Computed values

Formula  Symmetry  Case  Functional  Remark  Total dislocation energy per unit length, core plus elastic [eV/Å]
indium nitride  No. 186  c-type screw dislocation threading along [0001], Burgers vector [0001], line along [0001], core structure: double 6 ring, with its middle columns unbonded, dipole array with cores 21 Å apart  LAK on r2SCAN geometries  not checked against measurements; the cell has little or no gap, so it may not be converged  2.785